Simulation summary

DFT (r2SCAN) run on H7K4O18P4Ru2 in P2_1/c, No. 14 finished: energy above hull (E_hull) = 10 meV per atom, E_coh = 4.64 eV per atom, mass per unit volume = 2.98 g cm⁻³
DFT (r2SCAN) run on InNiSc3 in P6_3/mmc, No. 194 finished: optical reflectivity R at 450 nm = 50 %, optical reflectivity R at 550 nm = 54 %, optical reflectivity R at 633 nm = 54 %, optical reflectivity R at 650 nm = 54 %
DFT (r2SCAN) run on Te2ZnZr6 in P-62m, No. 189 finished: bulk resistivity times mean free path along the axis where the product is largest = 40.4 ×10⁻¹⁶ Ω m²
DFT (r2SCAN) run on PdAsO4·H2O in C2/c finished: Néel point = 47 K, mean-field estimate of the ordering temperature = 208 K, asymptotic Curie temperature = -226 K, bandwidth of spin-wave excitations = 105 meV, maximum magnon velocity = 64 km/s, minimum spin-wave velocity = 8.6 km/s
DFT (r2SCAN) run on Co4Ga8Sc in I4/mmm, No. 139 finished: bulk resistivity times mean free path along the axis where the product is largest = 19.0 ×10⁻¹⁶ Ω m²
r2SCAN+U run on Ni3B7O13I in F-43c finished: Ni 3d orbital occupancy per atom = 8.2, centre of gravity of the occupied Ni 3d states with respect to the top of the valence band = -2.67 eV, B 2p orbital occupancy per atom = 1.1, centre of gravity of the occupied B 2p states with respect to the top of the valence band = -5.79 eV, O 2p orbital occupancy per atom = 5.0, centre of gravity of the occupied O 2p states with respect to the top of the valence band = -3.62 eV
DFT (r2SCAN) run on Ag5BiSe6 in C2/m, No. 12 finished: free-carrier plasma energy without interband screening = 3.12 eV, minimum principal-axis bare plasma energy ħω_p,min = 1.75 eV, lowest plasmon energy = 2.18 eV, transparency bandwidth above the plasmon resonance = 0.00 eV, LSPR quality factor −ε′/ε″ (λ = 633 nm) = 0.12, solar absorptivity of the opaque material = 47 %
DFT (r2SCAN) run on Pd5Zn in R32 finished: 400–700 nm absorption cross section per volume of a sphere in water in the small-particle limit = 17 μm²/μm³, 700–1350 nm absorption cross section per volume of a sphere in water in the small-particle limit = 4.5 μm²/μm³